WMoTe4 (C2/m), 2D slab, N = 3 layers
functional: PBE+D3(BJ)
average distance from each atom to its closest neighbor: 2.720 angstrom
distance between the outermost atomic planes: 17.38 angstrom
average interlayer spacing: 6.864 angstrom

Zr2CSi (Pmc2_1), neutral silicon self-interstitial (Si_{i}), 32-site supercell
functional: PBEsol
maximum atomic displacement in the host lattice: 1.847 angstrom

As2Se3 (C2/m), 2D slab, 1-layer slab
functional: PBE+D3(BJ)
formation energy per atom: -0.02 eV atom⁻¹

InGaN2 (Cm), (010) surface, 15.1 Å film
functional: PBEsol
E_vac − E_CBM: 4.77 eV

InGaS2 (P6_3mc)
functional: WC
calculated lowest direct band-gap energy E_dir: 0.858 eV

B4N3P (R-3m)
functional: PET-MAD-S 1.6+D3(BJ) (machine-learned potential)
elastic constant C11: 441.6 GPa
elastic constant C12: 48.59 GPa
elastic constant C13: 7.41 GPa
elastic constant C33: 15.88 GPa
elastic constant C44: 0.04 GPa

CrSiTe3 (R-3), bismuth incorporated on the silicon sublattice (Bi_{Si}), 1 of 6 replaced
functional: LDA
remark: doubtful: it includes the strain energy of another functional's geometry
substitution energy: 0.54 eV

(11-20)-oriented AlZr surface (P-6m2), 7.7 Å thick
functional: PBE
DOS near E_F (about ±0.2 eV): 0.797 states/eV per atom

(11-20)-oriented CdZn3O4 surface (P3m1), 8.4 Å thick
functional: r²SCAN+D3(BJ)
E_vac − E_CBM: 4.75 eV

TiSnSSe3 (Pm)
functional: PBE+D3(BJ)
average interlayer spacing: 5.869 angstrom

Mg2CdZn3O6 (C2)
functional: PBE+D4
remark: doubtful: it includes the strain energy of another functional's geometry
energy of mixing ΔE_mix (reference states: MgZnO2 and CdZnO2, both in space group P-4m2): 3.312 meV per atom

K2NaAlF6 (Fm-3m), zinc incorporated on the sodium sublattice (Zn_{Na}), 1 of 4 replaced
functional: PBE
calculated largest energy gap near the Fermi level: 4.458 eV
calculated energy gap between occupied and unoccupied states: 0.391 eV

NbCo2 (R-3m), under +0.5% of biaxial strain in the (111) plane
functional: PBEsol
DOS near E_F (about ±0.4 eV): 1.523 states/eV per atom

Ge2TeSe (Pmc2_1)
functional: PBE0@PBE
calculated band-gap energy: 1.37 eV

Ga5AlN4As2 (P3m1), neutral arsenic on the nitrogen site (As_{N}) (site 3 of 4), 36-atom supercell, elemental reference states
functional: LDA
remark: doubtful: it includes the strain energy of another functional's geometry
formation enthalpy: 1.35 eV

(10-10)-oriented InSn surface (P6_3/mmc), 12.0 Å thick
functional: r2SCAN
surface energy per unit area: 0.44 J/m²